{"compound": "α-BaZn2As2", "space_group": "Pnma", "system": "Zn on As's site, site 4c at 0.48 0.25 0.66", "method": "r²SCAN with HSE06 band edges", "remark": "further charges may be stable", "E(0/-1) - E_VBM [eV]": 0.23, "E_CBM - E(0/-1) [eV]": 0.55}